Computed values

Tl2InTaS2 (R3m, rhombohedral); r2SCAN+rVV10; volume per atom 23.6 Å³/atom
MgCdZn2P4 (P21); HSE06, on the structure from r2SCAN; high-frequency dielectric constant (HSE06) 11.41